DFT results

According to DFT-r2SCAN, Pt3Si4 in C2/m (remark: has imaginary modes) has a frequency of the most unstable phonon mode of -38 cm⁻¹ and a max. phonon frequency of 432 cm⁻¹.
According to DFT-r2SCAN, Ca<sub>2</sub>SnS<sub>3</sub> in Immm (remark: has imaginary modes) has a frequency of the most unstable phonon mode of -88 cm⁻¹, a max. phonon frequency of 320 cm⁻¹ and a highest long-wavelength LO phonon frequency ω<sub>LO</sub> of 320 cm⁻¹.